DFT results

Calculations on the (100) surface plane of RuSrGe3 (I4mm) (13.3 Å thick) with r²SCAN yield a surface formation energy of 0.93 J m⁻².
With HSE, we obtain for IrMg6 (Cmcm) a near-Fermi-level density of states (DOS, window half-width ≈ 0.4 eV) of 0.376 states/eV per atom.
With HSE, we obtain for a neutral vacant silicon site (site 1 of 7) in Ti7TaSi7Ge (Pm) (supercell of 32 atoms) a near-Fermi-level density of states (DOS, window half-width ≈ 0.4 eV) of 0.454 states/eV per atom.
Calculations on the (110) surface of Na2LiRhH6 (Fm-3m) (7.6 Å film) with HSE yield a conduction band minimum below the vacuum level of 2.34 eV.